When holes in Ga2SbP (space group I-42d) is calculated with HSE06+SOC, the S (300 K, doping 1e+18 cm⁻³) is 392 uV/K, the S (300 K, doping 1e+19 cm⁻³) is 217 uV/K, the S (300 K, doping 1e+20 cm⁻³) is 100 uV/K and the S (300 K, doping 1e+21 cm⁻³) is 37 uV/K. When mobile electrons in samarium vanadate (space group I41/a) is calculated with hybrid DFT (HSE06), the S (300 K, doping 1e+18 cm⁻³) is -702 uV/K, the S (300 K, doping 1e+19 cm⁻³) is -505 uV/K, the S (300 K, doping 1e+20 cm⁻³) is -312 uV/K and the S (300 K, doping 1e+21 cm⁻³) is -152 uV/K. When holes in α-cristobalite aluminum phosphate is calculated with HSE06+SOC, the S (300 K, doping 1e+18 cm⁻³) is 629 uV/K, the S (300 K, doping 1e+19 cm⁻³) is 432 uV/K, the S (300 K, doping 1e+20 cm⁻³) is 246 uV/K and the S (300 K, doping 1e+21 cm⁻³) is 130 uV/K. We ran HSE06+SOC on mobile electrons in calcium gallate (space group Ama2) and found that its S (300 K, doping 1e+18 cm⁻³) is -370 uV/K, its S (300 K, doping 1e+19 cm⁻³) is -183 uV/K and its S (300 K, doping 1e+20 cm⁻³) is -54 uV/K. When electrons in AgCuHgSnS4 (space group I-4) is calculated with HSE06+SOC, the S (300 K, doping 1e+18 cm⁻³) is -221 uV/K, the S (300 K, doping 1e+19 cm⁻³) is -78 uV/K and the S (300 K, doping 1e+20 cm⁻³) is -24 uV/K. We ran r2SCAN+SOC on mobile electrons in Li2SnS3 (space group C2/c) and found that its S (300 K, doping 1e+18 cm⁻³) is -520 uV/K, its S (300 K, doping 1e+19 cm⁻³) is -325 uV/K, its S (300 K, doping 1e+20 cm⁻³) is -155 uV/K and its S (300 K, doping 1e+21 cm⁻³) is -63 uV/K. We ran r2SCAN+SOC on holes in MgZn3F8 (space group Cm) and found that its S (300 K, doping 1e+18 cm⁻³) is 706 uV/K, its S (300 K, doping 1e+19 cm⁻³) is 508 uV/K, its S (300 K, doping 1e+20 cm⁻³) is 309 uV/K and its S (300 K, doping 1e+21 cm⁻³) is 114 uV/K. When holes in Mg2SnF6 (space group P-31m) is calculated with HSE06+SOC, the S (300 K, doping 1e+18 cm⁻³) is 589 uV/K, the S (300 K, doping 1e+19 cm⁻³) is 392 uV/K, the S (300 K, doping 1e+20 cm⁻³) is 204 uV/K and the S (300 K, doping 1e+21 cm⁻³) is 80 uV/K. When holes in Ba2CaSnSe4 (space group P2/m) is calculated with HSE06+SOC, the S (300 K, doping 1e+18 cm⁻³) is 513 uV/K, the S (300 K, doping 1e+19 cm⁻³) is 322 uV/K, the S (300 K, doping 1e+20 cm⁻³) is 174 uV/K and the S (300 K, doping 1e+21 cm⁻³) is 81 uV/K. We ran r2SCAN+SOC on mobile electrons in TeSe3O (space group P1) (remark: The undoped crystal's own electrons and holes change the coefficient by 10 μV/K or more up to 10¹⁸ per cm³ at 900 K, and the second set's often at heavier doping and lower temperature too. Those values hang on the gap, and on giving electrons and holes the same relaxation time. r2SCAN usually makes a gap too narrow. HSE06 gives these bands a gap of 1.70 eV) and found that its S (300 K, doping 1e+18 cm⁻³) is -590 uV/K, its S (300 K, doping 1e+19 cm⁻³) is -394 uV/K, its S (300 K, doping 1e+20 cm⁻³) is -211 uV/K and its S (300 K, doping 1e+21 cm⁻³) is -73 uV/K. When holes in Mg2ZnO3 (space group Cmc21) is calculated with r2SCAN+SOC, the S (300 K, doping 1e+18 cm⁻³) is 687 uV/K, the S (300 K, doping 1e+19 cm⁻³) is 489 uV/K, the S (300 K, doping 1e+20 cm⁻³) is 300 uV/K and the S (300 K, doping 1e+21 cm⁻³) is 162 uV/K. When mobile electrons in Ca4MgSe5 (space group R-3m) is calculated with HSE06+SOC, the S (300 K, doping 1e+18 cm⁻³) is -496 uV/K, the S (300 K, doping 1e+19 cm⁻³) is -300 uV/K, the S (300 K, doping 1e+20 cm⁻³) is -124 uV/K and the S (300 K, doping 1e+21 cm⁻³) is -25 uV/K. When holes in Be2Si2AsP3 (space group C2) is calculated with HSE06+SOC, the S (300 K, doping 1e+18 cm⁻³) is 500 uV/K, the S (300 K, doping 1e+19 cm⁻³) is 309 uV/K, the S (300 K, doping 1e+20 cm⁻³) is 147 uV/K and the S (300 K, doping 1e+21 cm⁻³) is 46 uV/K. When mobile electrons in GaGeS (space group R-3m) is calculated with r2SCAN+SOC (remark: The undoped crystal's own electrons and holes change the coefficient by 10 μV/K or more up to 10¹⁸ per cm³ at 600 K and up to 10¹⁹ at 900 K, and the second set's often at heavier doping and lower temperature too. Those values hang on the gap, and on giving electrons and holes the same relaxation time. r2SCAN usually makes a gap too narrow. HSE06 gives these bands a gap of 0.67 eV), the S (300 K, doping 1e+18 cm⁻³) is -265 uV/K, the S (300 K, doping 1e+19 cm⁻³) is -104 uV/K and the S (300 K, doping 1e+20 cm⁻³) is -34 uV/K. When holes in Li2AuTl (space group F-43m) is calculated with r2SCAN+SOC (remark: The undoped crystal's own electrons and holes change the coefficient by 10 μV/K or more up to 10²¹ per cm³ at 300 K, up to 10²¹ at 600 K and up to 10²¹ at 900 K, and the second set's often at heavier doping and lower temperature too. Those values, of which some even have their sign reversed, hang on the overlap, and on giving electrons and holes the same relaxation time. r2SCAN can close a real gap. HSE06 gives these bands no gap), the S (300 K, doping 1e+18 cm⁻³) is 0 uV/K, the S (300 K, doping 1e+19 cm⁻³) is 0 uV/K, the S (300 K, doping 1e+20 cm⁻³) is 0 uV/K and the S (300 K, doping 1e+21 cm⁻³) is -1 uV/K. We ran HSE06+SOC on holes in PbBAsO5 (space group P31) and found that its S (300 K, doping 1e+18 cm⁻³) is 690 uV/K, its S (300 K, doping 1e+19 cm⁻³) is 492 uV/K, its S (300 K, doping 1e+20 cm⁻³) is 293 uV/K and its S (300 K, doping 1e+21 cm⁻³) is 96 uV/K. When mobile electrons in ScNbIr2Sb2 (space group Pmn21) is calculated with r2SCAN+SOC (remark: The undoped crystal's own electrons and holes change the coefficient by 10 μV/K or more up to 10¹⁸ per cm³ at 600 K and up to 10¹⁹ at 900 K, and the second set's often at heavier doping and lower temperature too. Those values hang on the gap, and on giving electrons and holes the same relaxation time. HSE06 gives these bands a gap of 0.94 eV), the S (300 K, doping 1e+18 cm⁻³) is -484 uV/K, the S (300 K, doping 1e+19 cm⁻³) is -292 uV/K, the S (300 K, doping 1e+20 cm⁻³) is -128 uV/K and the S (300 K, doping 1e+21 cm⁻³) is -34 uV/K. When mobile electrons in V2Te2O9 (space group Fdd2) is calculated with r2SCAN+SOC (remark: The electrons are so heavy that they may hop rather than move in bands, which the calculation assumes), the S (300 K, doping 1e+18 cm⁻³) is -732 uV/K, the S (300 K, doping 1e+19 cm⁻³) is -533 uV/K, the S (300 K, doping 1e+20 cm⁻³) is -335 uV/K and the S (300 K, doping 1e+21 cm⁻³) is -137 uV/K. We ran HSE06+SOC on mobile electrons in ScIrGe (space group Pnma) and found that its S (300 K, doping 1e+18 cm⁻³) is 17 uV/K, its S (300 K, doping 1e+19 cm⁻³) is 14 uV/K, its S (300 K, doping 1e+20 cm⁻³) is -8 uV/K and its S (300 K, doping 1e+21 cm⁻³) is -54 uV/K. We ran r2SCAN+SOC on holes in Ba2As6O11 (space group P1) (remark: The holes are so heavy that they may hop rather than move in bands, which the calculation assumes) and found that its S (300 K, doping 1e+18 cm⁻³) is 678 uV/K, its S (300 K, doping 1e+19 cm⁻³) is 480 uV/K, its S (300 K, doping 1e+20 cm⁻³) is 284 uV/K and its S (300 K, doping 1e+21 cm⁻³) is 96 uV/K. When mobile electrons in stannite CuZn2GaS4 is calculated with HSE06+SOC, the S (300 K, doping 1e+18 cm⁻³) is -290 uV/K, the S (300 K, doping 1e+19 cm⁻³) is -118 uV/K and the S (300 K, doping 1e+20 cm⁻³) is -31 uV/K. We ran HSE06+SOC on electrons in chalcopyrite CuGaS2 (space group I-42d) and found that its S (300 K, doping 1e+18 cm⁻³) is -287 uV/K, its S (300 K, doping 1e+19 cm⁻³) is -116 uV/K and its S (300 K, doping 1e+20 cm⁻³) is -31 uV/K. We ran r2SCAN+SOC on holes in cesium persulfate (space group P21/c) (remark: The holes are so heavy that they may hop rather than move in bands, which the calculation assumes) and found that its S (300 K, doping 1e+18 cm⁻³) is 802 uV/K, its S (300 K, doping 1e+19 cm⁻³) is 603 uV/K, its S (300 K, doping 1e+20 cm⁻³) is 404 uV/K and its S (300 K, doping 1e+21 cm⁻³) is 201 uV/K. We ran HSE06+SOC on mobile electrons in barium calcium carbonate (space group P21/m) and found that its S (300 K, doping 1e+18 cm⁻³) is -628 uV/K, its S (300 K, doping 1e+19 cm⁻³) is -430 uV/K, its S (300 K, doping 1e+20 cm⁻³) is -238 uV/K and its S (300 K, doping 1e+21 cm⁻³) is -77 uV/K. When holes in RbAu3Se2 (space group P-3m1) is calculated with HSE06+SOC, the S (300 K, doping 1e+18 cm⁻³) is 422 uV/K, the S (300 K, doping 1e+19 cm⁻³) is 238 uV/K, the S (300 K, doping 1e+20 cm⁻³) is 110 uV/K and the S (300 K, doping 1e+21 cm⁻³) is 30 uV/K. When holes in Ba6SnNb4O18 (space group R-3m) is calculated with r2SCAN+SOC (remark: The holes are so heavy that they may hop rather than move in bands, which the calculation assumes), the S (300 K, doping 1e+18 cm⁻³) is 762 uV/K, the S (300 K, doping 1e+19 cm⁻³) is 563 uV/K, the S (300 K, doping 1e+20 cm⁻³) is 365 uV/K and the S (300 K, doping 1e+21 cm⁻³) is 168 uV/K. We ran r2SCAN+SOC on holes in CdSc2S4 thiospinel and found that its S (300 K, doping 1e+18 cm⁻³) is 563 uV/K, its S (300 K, doping 1e+19 cm⁻³) is 367 uV/K, its S (300 K, doping 1e+20 cm⁻³) is 188 uV/K and its S (300 K, doping 1e+21 cm⁻³) is 65 uV/K. When holes in alpha-NbO2 (space group I41/a) is calculated with HSE06+SOC (remark: The holes are so heavy that they may hop rather than move in bands, which the calculation assumes), the S (300 K, doping 1e+18 cm⁻³) is 722 uV/K, the S (300 K, doping 1e+19 cm⁻³) is 524 uV/K, the S (300 K, doping 1e+20 cm⁻³) is 330 uV/K and the S (300 K, doping 1e+21 cm⁻³) is 169 uV/K. We ran r2SCAN+SOC on mobile electrons in K4BeAs2 (space group R-3m) and found that its S (300 K, doping 1e+18 cm⁻³) is -336 uV/K, its S (300 K, doping 1e+19 cm⁻³) is -154 uV/K and its S (300 K, doping 1e+20 cm⁻³) is -43 uV/K. We ran r2SCAN+SOC on mobile electrons in C14H26N2O12Zn (space group P-1) (remark: The electrons are so heavy that they may hop rather than move in bands, which the calculation assumes) and found that its S (300 K, doping 1e+18 cm⁻³) is -708 uV/K, its S (300 K, doping 1e+19 cm⁻³) is -510 uV/K, its S (300 K, doping 1e+20 cm⁻³) is -310 uV/K and its S (300 K, doping 1e+21 cm⁻³) is -99 uV/K. When mobile electrons in ZnC4O4·2H2O (space group C2/c) is calculated with r2SCAN+SOC (remark: The electrons are so heavy that they may hop rather than move in bands, which the calculation assumes), the S (300 K, doping 1e+18 cm⁻³) is -790 uV/K, the S (300 K, doping 1e+19 cm⁻³) is -591 uV/K, the S (300 K, doping 1e+20 cm⁻³) is -393 uV/K and the S (300 K, doping 1e+21 cm⁻³) is -196 uV/K. When holes in Pb3Mg3(TeO6)(PO4)2 (space group P321) is calculated with r2SCAN+SOC, the S (300 K, doping 1e+18 cm⁻³) is 639 uV/K, the S (300 K, doping 1e+19 cm⁻³) is 441 uV/K, the S (300 K, doping 1e+20 cm⁻³) is 251 uV/K and the S (300 K, doping 1e+21 cm⁻³) is 93 uV/K.